Computed values

HSE06 + one-dimensional multiphonon theory gives an interstitial carbon atom in m-hafnium dioxide (total magnetic moment 1 μB for q = -3 and 0 μB for q = -4, metastable configuration at q = -3) (remark: one charge is never the lowest (negative U); the same atoms are lower as another defect; other routes probably dominate; the repulsion is overstated; depends on where the coupling is taken; such values missed their lab check badly, and real capture can be far faster) an electron capture cross section by direct multiphonon emission at room temperature for the defect in charge state -3 of 4.3e-22 cm², an electron capture cross section by direct multiphonon emission at 150 K for the defect in charge state -3 of 6.7e-24 cm², an electron capture cross section by direct multiphonon emission at 450 K for the defect in charge state -3 of 3e-21 cm², an electron capture coefficient C_n at room temperature by direct multiphonon capture, initial charge state -3 of 4e-15 cm³/s and an activation energy of the electron capture cross-section near 300 K, charge state -3 of 0.14 eV.

DFT-r2SCAN predicts that F on O's site in amorphous InGaZnO4 (at an O site originally bonded to Ga at 1.89 Å, Zn at 2.07 Å, In at 2.13 Å, Zn at 2.15 Å, Fermi level at the conduction band minimum, against ½F2 and ½O2) (remark: a learned potential made the glass; not checked against measurements; one site in one model) has an E^f (q = +1) of -1.15 eV.

r2SCAN with HSE06 band edges predicts that a zinc-for-boron substitution in zinc-blende boron phosphide (remark: a further charge may be stable; this method missed its lab check) has a highest thermodynamically stable charge state of 0.00 e and a lowest value of q among the stable charge states of -1 e.

r2SCAN+rVV10 gives MoO2Cl2 adsorbed on a full inhibitor layer of (dimethylamino)trimethylsilane (bound by SiMe3(NMe2) → SiC5H14N* + ½ H2; 2.0 per nm²) on clean (110) surface of tungsten (in-plane cell area 1.48 nm²) (remark: not checked against measurements) an adsorption energy of the intact molecule, negative when bound of -1.94 eV.

HSE06-D3(BJ)//r2SCAN+rVV10 gives the reaction O-H* + MoO2Cl2 → O-MoO2Cl* + HCl at a full inhibitor layer of butanethiol (bound by BuSH + OH* → C4H9S* + H2O; 3.0 per nm²), less one molecule per cell, on hydroxylated m-ZrO2(-111), bridging OH coverage 4.5 nm⁻² (in-plane cell area 1.33 nm²) (remark: not checked against measurements; from a constrained structure, not a true saddle; the products lie above the transition state) a ΔE_TS (vs. separated reactants) of -1.12 eV and a change in transition-state energy due to the inhibitor (inhibited − uninhibited, most favorable site on each) of 1.21 eV.

ωB97M-V//ωB97X-D3(BJ) predicts that the fragmentation of gas-phase MgI(OH)⁺ to OH⁺ and neutral MgI (remark: not checked against measurements) has a ΔE of dissociation at 0 K of 8.16 eV.

scalar-relativistic r2SCAN predicts that a single gas-phase pair of neutral Cu and Hf atoms (CM-frame energies, classical scattering off the repulsive wall of the lowest electronic state found) (remark: not checked against measurements) has a momentum transfer cross-section σ_mt at a collision energy of 100 eV of 4.09 Å², a momentum transfer cross-section σ_mt at a collision energy of 300 eV of 2.67 Å², a momentum transfer cross-section σ_mt at a collision energy of 1000 eV of 1.56 Å² and a momentum transfer cross-section σ_mt at a collision energy of 3000 eV of 0.881 Å².

LAK ΔSCF on r2SCAN geometries predicts that a random atom in amorphous multicomponent oxide with In, Ga and Zn cations in a mole ratio of 1:1:2 (non-defective) (remark: not checked against measurements; a learned potential made the glass) has a Ga 2p BE shift vs. the defect-free film's Ga mean (average of 12 sites) of -0.01 eV, a ΔBE(Ga 2p) relative to the Ga mean in the defect-free film (min of 12 sites) of -0.45 eV, a Ga 2p binding energy minus its mean over Ga atoms in the defect-free film, highest of 12 sites of 0.46 eV, a 1σ scatter in ΔE_B(Ga 2p) over 12 sites of 0.26 eV, a Ga 2p core-level shift (CLS) averaged over the 8 sites with 4 O as bonded neighbours and referenced to the mean Ga binding energy in the defect-free film of -0.05 eV and a Ga 2p core-level shift (CLS) averaged over the 4 sites with 5 O as bonded neighbours and referenced to the mean Ga binding energy in the defect-free film of 0.07 eV.

LAK on r2SCAN geometries gives a Ga atom (neighbours O at 1.82, 1.84, 1.86 and 1.89 Å; nearest metal Ga at 3.07 Å; 4.44 Å from the defect) at an O vacancy (charge +1; the missing O was bonded to 1 In and 2 Ga; nearest metals Ga at 1.7 Å, In at 1.8 Å, Ga at 2.8 Å, Zn at 3.3 Å and Ga at 3.4 Å) in amorphous multicomponent oxide with In, Ga and Zn cations in a mole ratio of 1:2:1 (remark: a learned potential made the glass; this form is never the stable one in HSE06) a spin-up minus spin-down s-electron count in the atomic PAW sphere of 0.002 electrons, an α minus β p-electron population in the atom's PAW sphere of 0.002 electrons and an on-site d spin population (PAW sphere) of 0.001 electrons.

PBEsol ΔSCF on r2SCAN+rVV10 geometries gives a C atom (bonded to 3 H and C; one of 2 alike) of intact adsorbed AlMe2(OiPr) on OH-terminated α-quartz SiO2(0001) with 9.7 OH nm⁻² as geminal silanols (coverage = 0.70/nm2) (remark: its lab check passed, but had no case like this) a C 1s core ionization energy (relative to the vacuum level of the surface with no adsorbate, calibrated using one experimental peak) of 289.81 eV.

ωB97M-V//ωB97X-D3(BJ) predicts that the gas-phase dissociative electron attachment e⁻ + cyclohexanone → C6H9O (SMILES O=C1[CH]CCCC1) + H⁻ (remark: not checked against measurements) has a thermodynamic energy threshold E_thr at 0 K of 3.06 eV.

scalar-relativistic r2SCAN gives a single gas-phase pair of neutral Cl and Fe atoms (CM-frame energies, classical scattering off the repulsive wall of the lowest electronic state found) (remark: not checked against measurements) a momentum transfer cross-section σ_mt at a collision energy of 100 eV of 2.98 Å², a momentum transfer cross-section σ_mt at a collision energy of 300 eV of 1.79 Å², a momentum transfer cross-section σ_mt at a collision energy of 1000 eV of 0.927 Å² and a momentum transfer cross-section σ_mt at a collision energy of 3000 eV of 0.434 Å².

r2SCAN-D4//ωB97X-D3(BJ) gives gaseous HfCl3(OAc) (name: (acetato)trichlorohafnium) (remark: not checked against measurements) a vertical ionization potential of 10.58 eV, an adiabatic IP of 10.12 eV, an electron affinity at the fixed neutral geometry of 0.53 eV, an EA_ad of 0.83 eV and a vertical detachment energy of the anion of 2.37 eV.

HSE06 on r2SCAN geometries predicts that an O atom (bonded to 3 Ga at 1.88 to 2.02 Å) in amorphous multicomponent oxide with In, Ga and Zn cations in a mole ratio of 2:3:1 (sample 2, generated by quenching, no defect introduced) (remark: such values missed their lab check; a learned potential made the glass) has a ¹⁷O quadrupolar coupling constant C_Q of 5.35 MHz.

PBE0-D3(BJ)//ωB97X-D3(BJ) gives the gas-phase dissociative ionization e⁻ + SiMe2(OiPr) → SiMe(OiPr)⁺ + CH3 + 2 e⁻ (remark: not checked against measurements) a thermodynamic energy threshold E_thr at 0 K of 9.88 eV.

PBE0-D3(BJ)//ωB97X-D3(BJ) predicts that the gas-phase dissociation TiCpH3 → TiH3 + Cp (remark: not checked against measurements) has a D_0 of 3.87 eV.

ωB97X-D3(BJ) gives the transition structure for the gas-phase addition of SiCl(CH3)3 to the OSiH2OSiH2OSiH2OSiH2 ring to form Si(CH3)3(OSiH2OSiH2OSiH2OSiH2Cl) (singlet path; second reactant: a molecular model of a siloxane ring of four Si; surface modeled: silica) a r(Si–Cl) for the bond being broken of 2.47 angstrom, a Mayer bond order of the breaking Si–Cl bond of 0.57, a r(Si–O) for the bond being broken of 1.71 angstrom, a Mayer bond order of the breaking Si–O bond of 0.84, a r_Si–O (forming bond) of 1.97 angstrom and a BO_Mayer(Si–O) of the forming bond of 0.49.

r2SCAN-D4//PBE0-D3(BJ) gives the gas-phase reaction SiBr3CH3 → SiBr3 + CH3 (remark: not checked against measurements) a reaction enthalpy Δ_rH at T = 298 K of 343.8 kJ/mol.

DFT-r2SCAN gives near-interface V_O, a-Al2O3 on bixbyite In2O3(001) (1.2 Å into the amorphous Al2O3 from interface 1, at a site bonded to 2 Al + 1 In, Fermi level at the VBM of bixbyite In2O3, against O2 molecules) (remark: one site in one model; a lower structure may be missing; not checked against measurements) a defect formation energy E_f for q = +2 of -0.26 eV.

HSE06 ΔSCF on r2SCAN+rVV10 geometries gives a C atom (in C2H5O2; bonded to 3 H and C) of reacted acetic acid (turned into C2H5O2 (with H from the slab, on Si)) on hydrogen-passivated Si(110) surface with one H per outermost Si atom (coverage = 0.80/nm2) (remark: not checked against measurements; other products may be lower) a ΔE_B(C 1s) relative to C coordinated by 3 H and one C in AcOH gas of -1.83 eV.

ωB97M-V//ωB97X-D3(BJ) gives gaseous CrBr3⁻ (anion of: chromium tribromide) a ground-state multiplicity of 5.

r2SCAN-D4//PBE0-D3(BJ) gives the gas-phase reaction InEt3 + NH3 → InEt2(NH2) + C2H6 (remark: not checked against measurements) a reaction enthalpy ΔH_r at T = 298 K of -59.3 kJ/mol.

transition-state theory on ωB97M-V//PBE0-D3(BJ) gives the gas-phase reaction ZnMe(O2CH) → ZnHMe + CO2 (remark: not checked against measurements) a common logarithm of the unimolecular rate coefficient in the high-pressure limit (s⁻¹), 200 °C of -2.6, a common logarithm of the unimolecular rate coefficient in the high-pressure limit (s⁻¹), 300 °C of 0.2 and a common logarithm of the unimolecular rate coefficient in the high-pressure limit (s⁻¹), 400 °C of 2.2.

rev-vdW-DF2 gives (benzene)(1,3-cyclohexadiene)ruthenium adsorbed on bare TiN(100) (non-dissociative adsorption, θ = 0.86 nm⁻²) (remark: partly dissociated, with a bond stretched by over 18%) a shortest interfacial Ru-N bond, adsorbate Ru to substrate N of 2.07 angstrom.

r2SCAN+rVV10 predicts that the reaction OH* + Hacac → acac* + H2O (Hacac = acetylacetone (enol)) on OH-terminated amorphous Al2O3 (7.2 OH nm⁻²) (in-plane cell area 1.11 nm²) (remark: one patch of a glass that a learned potential made; the slab has a lower form) has a d_TS(H–O) of the bond formed in the reaction of 0.99 angstrom, a d_TS(Al–O) of the bond formed in the reaction of 2.44 angstrom, a d_TS(O–H) of the bond cleaved in the reaction of 1.65 angstrom, a d_TS(Al–O) of the bond cleaved in the reaction of 1.91 angstrom, a lower bound on ν_imag of the transition state of 148 cm-1 and a ZPE(TS) − ZPE(separated reactants) of 0.07 eV.

RPBE predicts that SnCdLi2 [#225] (remark: the lattice has imaginary phonons at 295 K in one or more functionals) has a cell length a of 6.834 angstrom.

ωB97M-V//ωB97X-D3(BJ) predicts that the gas-phase ion-pair formation e⁻ + ZnH(NEt2) → Zn(NEt2)⁺ + H⁻ + e⁻ (remark: not checked against measurements) has a thermodynamic energy threshold E_thr at 0 K of 9.89 eV.

DFT-r2SCAN predicts that an O atom (bonded to 2 In and 2 Zn; 2.62 Å from the defect) at an O vacancy holding two H (charge 0; as two H on metals; the missing O was bonded to 3 In and 1 Zn; nearest metals Zn at 2.1 Å, In at 2.2 Å, In at 2.3 Å, In at 2.5 Å and Zn at 3.1 Å) in amorphous In-Ga-Zn oxide (In:Ga:Zn = 4:2:3) (remark: such values missed their lab check; a learned potential made the glass) has a ¹⁷O quadrupolar coupling constant C_Q of 2.93 MHz and a quadrupole asymmetry parameter η of 0.13.

LAK on r2SCAN geometries gives an O atom (bonded to 3 In; 3.21 Å from the defect) at interstitial H (charge -1; as a hydroxyl; nearest metals Ga at 2.4 Å, In at 2.8 Å, In at 3.0 Å, In at 3.1 Å and In at 3.1 Å) in amorphous In-Ga-Zn oxide (In:Ga:Zn = 10:1:1) (remark: such values missed their lab check; a learned potential made the glass; metals trap two of the electrons, and in HSE06 such forms are almost never as stable as charge +1; includes a lasting rearrangement of the glass) a ¹⁷O quadrupolar coupling constant C_Q of 4.56 MHz.

r2SCAN+rVV10 predicts that the etch step Br2(g) → Br (on 1 Ge) + Br (on 1 Si) (Br2 breaking its Br-Br bond) on bare Si0.5Ge0.5(100), with buckled dimers (p(2×2)) (A_cell = 1.22 nm²) (remark: its k-points omit Γ, so the gap may be too wide; one random arrangement of the alloy) has a vacuum-aligned HOMO level of the starting slab of -5.29 eV and a vacuum-aligned LUMO level of the starting slab of -4.72 eV.

r2SCAN+rVV10 gives the removal of one surface atom as CuH(g) on H-adsorbed Cu(111) (θ = 1.5 H/nm², initially adsorbate-free surface) (0.66 nm² slab cell) (remark: not checked against measurements; an upper bound) a ΔE_rem (minimum over sites found, any ligands supplied by the surface) of 4.80 eV.

r2SCAN+rVV10//rev-vdW-DF2 predicts that Ti8C5 [#166] (remark: not checked against measurements) has an enthalpy of formation at 298 K (harmonic approximation) of -0.895 eV/atom.